Computed values

Co4CuAgAl4 [Pm] | GGA-PBEsol | energy of mixing ΔE_mix (reference states: Co2AgAl2 and Co2CuAl2, both in space group R3m) 1.570 meV atom⁻¹ | Poisson's ratio (Hill) 0.338 | aggregate compressional wave velocity VP 5.635 km/s | polycrystalline transverse sound velocity 2.790 km/s | elastic-constant Debye temperature TD 401.4 K